Calculated properties

When Ba2Sr3Ca4 (C2/m) is calculated with GGA-PBEsol, the frequency of the lowest Γ-point optical mode (negative values denote imaginary frequencies) is 47.49 cm-1.
When Zn2IrMg (I-4m2, #119) is calculated with GGA-PBEsol, the frequency of the lowest Γ-point optical mode (negative values denote imaginary frequencies) is 116.8 cm-1.
We ran MACE-MPA-0 (machine-learned potential) on Ga4Pd2RhBa (R-3m, #166) and found that its frequency of the lowest Γ-point optical mode (negative values denote imaginary frequencies) is 59.43 cm-1.
We ran PET-OMat-S (machine-learned potential) on ScZrIn (P63/mmc) and found that its frequency of the lowest Γ-point optical mode (negative values denote imaginary frequencies) is -32.38 cm-1.